Computed values

crystal; case; method; remark; core-level Ni 2p3/2 binding-energy shift (relative to the substrate's own line) [eV]
bare NiSi(010), in the setting Pnma, whose b is the shortest axis; "surface Ni atom (bonded to 4 Si, and to Cl of the adsorbate; 0.1 Å above the adsorbate-free surface's top heavy atom; one of 2 alike) beside intact adsorbed MoCl5, coverage 0.89 per nm²"; RPBE ΔSCF on r2SCAN+rVV10 geometries; "its lab check passed, but had no case like this; the thin slab distorts; the surface is metastable, as it has a lower form; partly dissociated, with a bond stretched by over 18%; at best metastable, as a reacted form is lower"; -0.87